According to r²SCAN+rVV10, anatase TiO$_{2}$(001), initially without adsorbates, modified by swapping 7.0 O per square nanometre for 2 Cl apiece (A = 1.28 nm² per surface cell) (remark: a rebuilt layer, which a real surface needn't reach; the starting surface has a lower form) has a mean Bader charge before the modification, lifted surface Ti bonded to 3 Cl of the added atoms of 2.29 e, a final mean Bader charge on lifted surface Ti with 3 bonds to added Cl of 2.10 e, an average pre-modification Ti–O bond distance over the unbroken backbonds of lifted surface Ti coordinated to 3 added Cl of 2.194 Å and an average length of the remaining back bonds to O on the modified surface, for lifted surface Ti binding 3 added Cl of 1.784 Å. At the r²SCAN+rVV10 level, bare TiN(100) following sulfur adsorption, 5.6 × 10¹⁴ cm⁻² S added (A = 0.71 nm² per surface cell) (remark: a rebuilt layer, which a real surface needn't reach) shows a mean net atomic charge (Bader) before modification, surface Ti that gains 1 added S neighbours of 1.84 e, a q_Ti from Bader analysis, averaged over surface Ti with 1 bonded added S, after modification of 1.93 e, an average backbond length to N before the modification for surface Ti bound to 1 of the added S (intact backbonds only) of 2.092 Å and an average backbond length to N after the modification for surface Ti bound to 1 of the added S (intact backbonds only) of 2.183 Å. According to r²SCAN+rVV10, Ge(111) terminated with 1 ML Cl (one per top Ge atom) and carrying an extra 4.8 Cl/nm² (A = 1.25 nm² per surface cell) (remark: a rebuilt layer, which a real surface needn't reach) has a mean net atomic charge (Bader) before modification, surface Ge that gains 1 added Cl neighbours of -0.01 e, a q_Ge from Bader analysis, averaged over surface Ge with 1 bonded added Cl, after modification of 0.55 e, a pre-modification average Ge–Ge back-bond distance (bonds that remain unbroken) at surface Ge sites that bind 1 added Cl of 2.448 Å and a mean d(Ge–Ge) of intact back bonds, post-modification, surface Ge with 1 added Cl of 2.589 Å. At the r²SCAN+rVV10 level, OH/H$_{2}$O-terminated AlN(0001) (3:1, one ligand on every top Al) after HF adsorption at 1.0 nm⁻² (A = 1.00 nm² per surface cell) (remark: a rebuilt layer, which a real surface needn't reach; the polar slab has an unscreened field; the starting surface has a lower form) shows a mean net atomic charge (Bader) before modification, surface N that gains 1 added H neighbours of -2.49 e, a q_N from Bader analysis, averaged over surface N with 1 bonded added H, after modification of -2.00 e, an average backbond length to Al before the modification for surface N bound to 1 of the added H (intact backbonds only) of 1.890 Å and an average backbond length to Al after the modification for surface N bound to 1 of the added H (intact backbonds only) of 1.901 Å. At the r²SCAN+rVV10 level, I-covered 4H-SiC(11$\bar{2}$0) (bare starting surface, 7.5 I nm⁻²) (A = 1.07 nm² per surface cell) shows a mean net atomic charge (Bader) before modification, surface Si that gains 1 added I neighbours of 2.75 e, a q_Si from Bader analysis, averaged over surface Si with 1 bonded added I, after modification of 2.66 e, an average backbond length to C before the modification for surface Si bound to 1 of the added I (intact backbonds only) of 1.792 Å and an average backbond length to C after the modification for surface Si bound to 1 of the added I (intact backbonds only) of 1.845 Å. According to r²SCAN+rVV10, initially pristine α-Al$_{2}$O$_{3}$(1$\bar{1}$02) with HF adsorbed at 0.8 nm⁻² (A = 1.22 nm² per surface cell) has a mean net atomic charge (Bader) before modification, surface O that gains 1 added H neighbours of -1.70 e, a q_O from Bader analysis, averaged over surface O with 1 bonded added H, after modification of -1.54 e, an average backbond length to Al before the modification for surface O bound to 1 of the added H (intact backbonds only) of 1.845 Å and an average backbond length to Al after the modification for surface O bound to 1 of the added H (intact backbonds only) of 2.014 Å. According to r²SCAN+rVV10, initially bare Ag(111), after adsorbing 10.4 N per nm² (0.86 nm² cell) (remark: a rebuilt layer, which a real surface needn't reach) has a mean net atomic charge (Bader) before modification, surface Ag that gains 2 added N neighbours of 0.00 e, a q_Ag from Bader analysis, averaged over surface Ag with 2 bonded added N, after modification of 0.37 e, a pre-modification average Ag–Ag back-bond distance (bonds that remain unbroken) at surface Ag sites that bind 2 added N of 2.881 Å and a mean d(Ag–Ag) of intact back bonds, post-modification, surface Ag with 2 added N of 2.961 Å. At the r²SCAN+rVV10 level, the fluorinated (110) surface of rutile GeO$_{2}$, with initial terminal and bridging F coverages of 5.6 and 5.6 nm⁻², respectively, after substituting 2 F for each of 0.9 O per nm² (A = 1.07 nm² per surface cell) (remark: a rebuilt layer, which a real surface needn't reach; sensitive to the slab's thickness) shows a mean net atomic charge (Bader) before modification, surface Ge that gains 1 added F neighbours of 2.64 e, a q_Ge from Bader analysis, averaged over surface Ge with 1 bonded added F, after modification of 2.66 e, an average backbond length to O before the modification for surface Ge bound to 1 of the added F (intact backbonds only) of 1.922 Å and an average backbond length to O after the modification for surface Ge bound to 1 of the added F (intact backbonds only) of 1.899 Å. According to r²SCAN+rVV10, clean Si$_{0.5}$Ge$_{0.5}$(100)-p(2×2) with asymmetric dimers after uptake of 9.8 O/nm² (A = 1.23 nm² per surface cell) (remark: a rebuilt layer, which a real surface needn't reach; one random arrangement of the alloy) has a mean net atomic charge (Bader) before modification, surface Si that gains 1 added O neighbours of 0.07 e, a q_Si from Bader analysis, averaged over surface Si with 1 bonded added O, after modification of 0.99 e, a bond distance before modification, averaged over the intact back bonds to the Ge and Si neighbors of surface Si that goes on to bind 1 added O of 2.404 Å and an average length of intact back bonds to Ge and Si after modification, for surface Si bonded to 1 added O of 2.408 Å. At the r²SCAN+rVV10 level, Cl/Ir(100) with 3.4 Cl atoms nm⁻² adsorbed on the originally clean surface (A = 1.18 nm² per surface cell) shows a mean net atomic charge (Bader) before modification, surface Ir that gains 1 added Cl neighbours of -0.06 e, a q_Ir from Bader analysis, averaged over surface Ir with 1 bonded added Cl, after modification of 0.12 e, a pre-modification average Ir–Ir back-bond distance (bonds that remain unbroken) at surface Ir sites that bind 1 added Cl of 2.673 Å and a mean d(Ir–Ir) of intact back bonds, post-modification, surface Ir with 1 added Cl of 2.704 Å. According to r²SCAN+rVV10, β-Si3N4(10-10) with 4.5 NH2 and 4.5 NH per nm², after replacing 0.8 NH2 per nm² by Cl (1.32 nm² cell) has a mean net atomic charge (Bader) before modification, surface Si that gains 1 added Cl neighbours of 3.21 e, a q_Si from Bader analysis, averaged over surface Si with 1 bonded added Cl, after modification of 3.17 e, an average backbond length to N before the modification for surface Si bound to 1 of the added Cl (intact backbonds only) of 1.733 Å and an average backbond length to N after the modification for surface Si bound to 1 of the added Cl (intact backbonds only) of 1.715 Å. At the r²SCAN+rVV10 level, initially bare Ru(10-10), after adsorbing 17.4 Br per nm² (0.92 nm² cell) (remark: a lower structure may exist; a rebuilt layer, which a real surface needn't reach; its electronic state is in doubt; r2SCAN+rVV10's magnetism here may be an artefact) shows a mean Bader charge before the modification, lifted surface Ru bonded to 5 Br of the added atoms of -0.04 e and a final mean Bader charge on lifted surface Ru with 5 bonds to added Br of 1.09 e. According to r²SCAN+rVV10, initially clean MgO(100) with 8.5 nm⁻² O exchanged for S (A = 1.41 nm² per surface cell) (remark: a rebuilt layer, which a real surface needn't reach) has a mean net atomic charge (Bader) before modification, surface Mg that gains 2 added S neighbours of 1.74 e, a q_Mg from Bader analysis, averaged over surface Mg with 2 bonded added S, after modification of 1.72 e, an average backbond length to O before the modification for surface Mg bound to 2 of the added S (intact backbonds only) of 2.092 Å and an average backbond length to O after the modification for surface Mg bound to 2 of the added S (intact backbonds only) of 2.077 Å. According to r²SCAN+rVV10, a restructured amorphous SiO$_{2}$ surface bearing free OH groups following uptake of 1.4 HCl per nm² (A = 1.45 nm² per surface cell) (remark: a rebuilt layer, which a real surface needn't reach; one patch of a glass that a learned potential made) has a mean net atomic charge (Bader) before modification, surface O that gains 1 added H neighbours of -1.68 e, a q_O from Bader analysis, averaged over surface O with 1 bonded added H, after modification of -1.45 e, an average backbond length to Si before the modification for surface O bound to 1 of the added H (intact backbonds only) of 1.622 Å and an average backbond length to Si after the modification for surface O bound to 1 of the added H (intact backbonds only) of 1.610 Å.